First-principles data

r2SCAN + spin-orbit coupling gives holes in the valence band of caesium difluorophosphate (CsPO2F2) (Pnma) (remark: The holes are so heavy that they may hop rather than move in bands, which the calculation assumes) a Seebeck coefficient (1e+18 cm⁻³ doping, 300 K) of 795 μV K⁻¹, a Seebeck coefficient (1e+19 cm⁻³ doping, 300 K) of 597 μV K⁻¹, a Seebeck coefficient (1e+20 cm⁻³ doping, 300 K) of 398 μV K⁻¹ and a Seebeck coefficient (1e+21 cm⁻³ doping, 300 K) of 198 μV K⁻¹.